DFT results

AgMnP2S6 (C2) by r2SCAN+rVV10 → average volume per atom 20.6 Å^3/atom
O3-NaCoO₂ by DFT-PBE → average volume per atom 9.6 Å^3/atom
Ba₃BiN (Pm3̄m) by DFT-PBE → average volume per atom 34.5 Å^3/atom
BaMnS₂ (P4/nmm) by r2SCAN+rVV10 → average volume per atom 24.5 Å^3/atom
K₃GdF₆ (P3̄m1) by r2SCAN+rVV10 → average volume per atom 17.1 Å^3/atom
YScO₃ (C2/m) by DFT-r2SCAN → average volume per atom 14.7 Å^3/atom
CrOCl (I4/m) by r2SCAN+rVV10 → average volume per atom 15.0 Å^3/atom
PdV2Br6 (P-31m) by r2SCAN+U+rVV10 → average volume per atom 25.5 Å^3/atom
ReTe₂ (Pa3̄) by DFT-r2SCAN → average volume per atom 23.5 Å^3/atom
B₃₆O₅ (Cm) by DFT-r2SCAN → average volume per atom 7.3 Å^3/atom
TlTaCl₆ (P3̄1c) by DFT-PBE → average volume per atom 38.9 Å^3/atom
BSCl (Amm2) by rev-vdW-DF2 → average volume per atom 21.8 Å^3/atom